Simulation summary

Task: estimate the HSE06, corrected for spin-orbit coupling result for wolframite indium orthotantalate in P2/c.
Answer: formation energy -2.44 eV per atom

Q: What does B3LYP give for HgCdSBr in Cmmm?
A: The formation energy is -0.30 eV per atom.

Q: What does DFT (PBEsol) give for Lu5Sn3 in P63/mcm?
A: The formation energy is -0.70 eV per atom.

Task: estimate the PBE+D3 result for kagome metal CsTi3Bi5.
Answer: formation energy -0.30 eV per atom